h-BN (P63/mmc), Al on B's site next to B on N's site, at the measured lattice, charge +1, spin 1/2, about Cs symmetry, nucleus: N with 3 B at 1.45 Å, 3.15 Å from the atom with the most spin, mean of 2 alike; r²SCAN on HSE06 geometries; quadrupole coupling eQVzz/h of ¹⁴N 0.04 MHz; net spin on the atom (in its Voronoi cell) 0.022 electrons